HSE06 on r²SCAN geometries predicts that an O atom (bonded to 1 In and 2 Ga; 3.78 Å from the defect) at interstitial H (charge +1; as a hydroxyl; nearest metals Ga at 2.3 Å, Zn at 2.6 Å, Zn at 2.8 Å, Ga at 3.3 Å and In at 3.5 Å) in amorphous InGaZnO4 with a low mass density of 5.24 g cm⁻³ (remark: such values missed their lab check; a learned potential made the glass) has a ¹⁷O quadrupolar coupling constant C_Q of 5.45 MHz.

CCSD(T)//ωB97X-D3(BJ) predicts that gaseous CHFI2 (name: fluorodiiodomethane) (remark: not checked against measurements) has an adiabatic ionization energy (rearranged cation) of 9.31 eV, a VEA of 0.36 eV and an EA (adiabatic) of 1.21 eV.

rev-vdW-DF2 gives Ru(EtCp)2 adsorbed on Ru(10-15) precovered with 1.2 (EtCp) per nm² (cell cross-section 1.69 nm^2) (remark: an adsorbed state may be short-lived) a net atoms-in-molecules (AIM) charge of the adsorbate of -0.36 e, a change in work function due to adsorption of -0.49 eV and a highest harmonic vibrational frequency of the adsorbate of 3131 cm^-1.

r2SCAN gives the complex formed by Hf incorporated on the In sublattice and a native O interstitial (Hf(In)–O(i)) in bixbyite indium sesquioxide (q = +1, 6-fold coordinated In site, host In–O bond lengths 2.13–2.23 Å) an atoms-in-molecules (AIM) charge of one indium atom 3.6 Å from the defect's center of 1.95 e, an atoms-in-molecules (AIM) charge of one indium atom 3.9 Å from the defect's center of 1.94 e, an atoms-in-molecules (AIM) charge of one oxygen atom 4.0 Å from the defect's center of -1.28 e and an atoms-in-molecules (AIM) charge of one oxygen atom 5.2 Å from the defect's center of -1.27 e.

HSE06 predicts that t-Hf0.5Zr0.5O2:Fe (P42/nmc) with 12.5% Fe on the cation sublattice and 3.12% charge-compensating V_O on the O sublattice (σ = 0, single SQS configuration, Hf14Zr14Fe4O62) (remark: not checked against measurements; the tetragonal cell is distorted, and is tetragonal only on average) has a one third of the trace of the optical dielectric tensor of 4.62.

ωB97X-D3(BJ) gives the reactant complex of the gas-phase protolysis MoO2Cl2 + HN(CH3)2 → MoO2(N(CH3)2)Cl + HCl (total electron spin 0) a r(H–Cl) for the bond made in the reaction of 2.62 angstrom and a MBO of the H–Cl bond that forms in the reaction of 0.00.

r²SCAN+rVV10//rev-vdW-DF2 gives dissociation of adsorbed SiH3CH2CHCH2 into adsorbed SiH2CH2CHCH2 and an adsorbed H atom on Si-terminated PtSi(011) (axes b < a < c) (remark: not checked against measurements) a reaction energy with each species adsorbed separately of -1.13 eV.

HSE06 gives a Ga atom (bonded to 4 P at 2.38 to 2.39 Å; 2.1 Å into the In0.5Ga0.5P from the interface) in a stack of coherently strained In0.5Ga0.5P on GaAs(001) (remark: one small model of the interface; the alloy is an ordered stand-in) an IAO atomic charge of gallium in the electronic ground state of 0.15 e.

PBEsol on r²SCAN+rVV10 geometries gives an M-phase (P21/c) Hf0.5Zr0.5O2 (010) film with 6 layers of metal ions and vacuum on both sides (Hf planes alternating with Zr planes, HF coverage: 2 per 27 Å² cell on each face) (remark: not checked against measurements) a surface energy (mean of both faces, relative to the crystal and free HF at 0 K) of -0.86 J m⁻², a ΔE vs. bulk m-phase (P21/c) and free HF at 0 K of -237.8 meV per cation and an average adsorption energy E_ads per HF molecule, referenced to the clean slab (negative if favourable) of -1.871 eV.

rev-vdW-DF2 predicts that the band of the bend of NH bonded to two Si (mixed with the wag of NH2 bonded to Si; torsion of NH2 bonded to Si; the 3rd highest in wavenumber of 3 such; one mode per cell) at the reacting site after the step Mo(CO)6 → Mo(CO)5* + CO on β-Si3N4(0001) with surface densities of 6.0 nm⁻² for NH2 and 6.0 nm⁻² for NH (supercell cross-section 1.5 nm²) (remark: such values missed their lab check in r2SCAN+rVV10; the product may have lower forms) has a harmonic vibrational wavenumber ν̃ of 702 cm^-1.

r²SCAN+rVV10 gives Hf0.5Zr0.5O2, polar orthorhombic phase (Pca21) ((011) film, -1% biaxial strain, one Hf16Zr16O64 SQS) a Born effective charge Z* of Hf (average) of 5.25 e, a Born effective charge Z* of Zr (average) of 5.34 e and a Born effective charge Z* of O (average) of -2.65 e.

harmonic transition-state theory on optB88-vdW//rev-vdW-DF2 gives *SiCl4 → *SiCl3 + *Cl on Mo5Si3(110) (Si-terminated) (remark: the same calculation in rev-vdW-DF2 missed its lab check on barriers) a log10(k1/s⁻¹), forward step, T = 200 °C of 6.2, a log10(k1/s⁻¹), forward step, T = 300 °C of 7.2, a log10(k1/s⁻¹), forward step, T = 400 °C of 8.0, a log10 kb (s⁻¹ per site, unit coverages) at 300 °C of -5.6 and a log10 of the reactive uptake coefficient per gas-surface collision at T = 300 °C of -4.3.

ωB97M-V/SMD//B3LYP-D4 predicts that Si–O scission by HF2⁻(aq) in the SiF3-OGe(OH)3 cluster representing the oxide of SiGe (3 added explicit waters, c(etchant) = 1 mol/L, along the associative path) (remark: this method missed its lab check) has a Gibbs energy change ΔG for forming the prereaction complex from the separated reactants at 25 °C of 6.5 kJ mol⁻¹, a G(first intermediate, adduct) − G(separated reactants) at 25 °C of -33.3 kJ mol⁻¹, a relative Gibbs energy of TS2 at 25 °C (forming Si–F bond, 4 H transfers, separated reactants = 0) of -10.8 kJ mol⁻¹, a free energy of intermediate 2 (an adduct) with respect to the isolated reactants at 25 °C of -55.4 kJ mol⁻¹, a ΔG(TS3, Si–O cleavage) vs. separated reactants at 25 °C of -31.4 kJ mol⁻¹ and a Gibbs free energy change from the separated reactants to the product complex at 25 °C of -56.5 kJ mol⁻¹.

r2SCAN predicts that substitutional Re (ReSi) in elemental silicon (remark: may be far off, from a poor partition) has a net atomic charge of Re from Bader analysis, defect charge state +1 of -0.97 e, a net atomic charge of Re from Bader analysis, defect charge state 0 of -1.06 e and a net atomic charge of Re from Bader analysis, defect charge state -1 of -1.34 e.

transition-state theory on r²SCAN+rVV10 predicts that the reaction MoO2Cl2 → MoO2Cl* + Cl* on clean (111) surface of platinum (A = 1.07 nm², P = 10 Pa) (remark: this method missed its lab check on sticking probabilities; a higher saddle may lie on the way; a lower path may exist; its electronic state is in doubt) has a log kb (base 10, backward reaction, s⁻¹) at 250 °C of 9.7.

rev-vdW-DF2//r²SCAN+rVV10 gives the reaction CF3C2H4SH → C3H4F3S* + H* (by C-H scission) on clean (110) surface of tungsten (simulation cell cross-section 1.13 nm²) (remark: not checked against measurements) an energy change from isolated reactants to adsorbed products, surface annealed of -2.20 eV.

PBEsol predicts that wurtzite-structure AlN with 8.33% of its cation sites occupied by Gd ((0001) film, εxx = εyy = -3%, single SQS cell (Al44Gd4N48), lowest unconstrained switching pathway found, 48 f.u. switched) (remark: not checked against measurements) has a transition-state energy for polarization switching, relative to the initial polar state of 74.4 meV per formula unit.

ωB97M-V/SMD//B3LYP-D4 gives the intermediate in the aqueous oxidation of the Si-Ge bond of Si(GeH3)2(OH)-GeH3 (a cluster model of SiGe) by peracetic acid (3 further explicit waters, etchant at 1 mol/L, multistep oxidation; at this point: adduct) a Si-Ge Wiberg bond order (bond to the leaving group) of 0.86, an IAO charge on the central Si atom of 0.83 e and a charge of the departing Ge atom in the intrinsic atomic orbital basis of 0.16 e.

r²SCAN + a Boltzmann size-effect model predicts that B11 TiCu (J ⟂ [100] within the (001) surface plane, single crystal, Fuchs-Sondheimer-type diffuse surfaces with p = 0) (remark: not checked against measurements; its bulk resistivity comes from a calculation that missed its lab check) has an electrical resistivity as a 5 nm thin film at 295 K of 22.5 μΩ-cm, an electrical resistivity as a 10 nm thin film at 295 K of 19.4 μΩ-cm and an electrical resistivity as a 20 nm thin film at 295 K of 17.7 μΩ-cm.

PBEsol + defect scattering theory gives CuAl2 (I4/mcm) (remark: not checked against measurements) a residual resistivity per at.% excess Cu in the dilute limit, with Cu_Al antisite defects of 2.32 μΩ-cm and a residual resistivity per at.% excess Al in the dilute limit, with Al_Cu antisite defects of 1.25 μΩ-cm.

rev-vdW-DF2//r²SCAN+rVV10 gives bis(2,4-dimethylpentadienyl)ruthenium adsorbed on bare cubic TaN(100), distorted (simulation cell cross-section 1.54 nm²) (remark: not checked against measurements; includes a rearrangement of the surface; its electronic state is in doubt; the adsorbed molecule has a nearly broken bond; the ideal slab's distortion is peculiar to this cell) an adsorption energy of the intact molecule, negative when bound of -3.59 eV.

ωB97X-D3(BJ) gives gaseous PhPO3H2⁻ (doublet, anion of: phenylphosphonic acid) (remark: the ion is at best metastable) a ρ_spin per OH group (Hirshfeld) of 0.02, a P Hirshfeld spin population of 0.10, a Hirshfeld-integrated spin density on the O atom without attached H of 0.02, a Hirshfeld-integrated spin density on the C atom without attached H of 0.20, a lowest Hirshfeld group spin population ρs(CH) of 0 and a maximum Hirshfeld spin population on a single CH group of 0.31.

DLPNO-CCSD(T)/CBS//B3LYP-D4 plus ωB97M-V/SMD solvation predicts that the aqueous reaction HF + H16Si10 (SMILES [SiH2]1[SiH]2[SiH2][SiH]3[SiH2][SiH]1[SiH2][SiH]([SiH2]2)[SiH2]3) → H17FSi10 (SMILES F[SiH2][SiH]1[SiH2][SiH]2[SiH2][SiH2][SiH2][SiH]([SiH2]1)[SiH2]2) (un-ionized molecules at 1 M in pure water, without explicit solvation) (remark: checked against only a few measurements; the continuum hydrates HF too weakly) has a free energy of reaction ΔGr (T = 25 °C) of -54.3 kJ mol⁻¹.

r²SCAN + SOC predicts that delta-Ni5Ga3 (axes labelled so that a is shorter than b) (remark: not checked against measurements) has a G/A (ballistic) across (111) of 0.580 ×10¹⁵ S/m² and a mean ballistic G/A, averaged over all planes of 0.575 ×10¹⁵ S/m².